First-principles data

formula, space group, case, method, remark, result, lab value
FeCuSb, P4/nmm, -, rVV10, -, ΔHf 0.09 eV atom⁻¹, -
AgIr, Pm-3m, -, r2SCAN+SOC, -, computed band gap Eg 0.00 eV, -
Ir8Ge, I4/mmm, -, PET-OMat-S (machine-learned potential), -, volume per atom 14.6 Å^3/atom, -
SnAlMn, P4/nmm, -, PBEsol+DMFT, -, largest long-lived d-shell local moment in the paramagnetic state 2.102 μB; largest unscreened (instantaneous) d-shell local moment 2.685 μB, -
Mo6PbC3Ge4, R3m, -, r²SCAN, -, computed band gap Eg 0.00 eV, -
V2GaC, P63/mmc, +2% biaxial strain in the (0001) plane, HSE, -, computed band gap Eg 0.00 eV, -
AlYLaMg, P-43m, -, vdW-DF2, -, computed band gap Eg 0.00 eV, -
ZnAg3KC6N6, P312, -, GGA-PBEsol, doubtful: it relaxed to a cell whose proportions differ from the given one's by over 8%, me* 0.48 mₑ, -
MnAl (manganese aluminum), P4/mmm, parallel (FM) spin order, MS-B86bl, -, net magnetization 1.26 μ_B/atom, -
ZnSn3Te4, R-3m, -, PET-MAD-S 1.6 (machine-learned potential), without LO-TO splitting, top zone-centre optical mode 131 cm^-1, -
L21 GaMnCo2, -, -, r2SCAN-L, -, D(E) averaged from about 0.2 eV below to about 0.2 eV above EF 0.588 states/eV per atom; average Fermi velocity 2.071 10⁵ m/s; spin polarisation in the vicinity of the Fermi level 53.47 %; largest local magnetic moment (spin contribution) 2.803 μB, "ordered moment = 3 μB (L21, for Mn)"
Si3Ge4, C2/m, 1 GPa, SCAN, -, hole eff. mass (directional harmonic avg.) 0.152 mₑ, -